Calculations on a N–vacancy defect pair (N_O–Vac_O) in ZrSiO4 (zirconium silicate) (space group I41/amd) (charge 0, spin 1/2, about Cs symmetry, nucleus: Zr with 7 O at 2.06 to 2.24 Å, 3.76 Å from the atom with the most spin) with DFT-HSE06 (remark: this charge is never the stable one) yield a net f spin on the atom (in its PAW sphere) of 0.001 electrons.